Ni(CO)₄(g) + 4 O₃(g) → Ni(s) + 4 CO₂(g) + 4 O₂(g) | optB88-vdW//rev-vdW-DF2 (remark: this method missed its lab check, putting depositions too far uphill) | electronic contribution to the reaction energy: -15.28 eV | Gibbs free energy of reaction at 200 °C and 1 bar partial pressure of each gas: -16.78 eV | Gibbs free energy of reaction at 300 °C and 1 bar partial pressure of each gas: -17.13 eV | Gibbs free energy of reaction at 400 °C and 1 bar partial pressure of each gas: -17.45 eV